Simulation summary

We ran GGA-PBEsol on chalcopyrite-type CuPN2 and found that its me* is 0.42 m_0.
We ran GGA-PBEsol on Cu2CdSiS2Se2 (C2) and found that its me* is 0.11 m_0.
When Mg8SSe7 (P3m1) (-1.5% biaxial strain in the (0001) plane) is calculated with GGA-PBEsol, the me* is 0.20 m_0.
When ThNF (R-3m) is calculated with GGA-PBEsol, the me* is 1.22 m_0.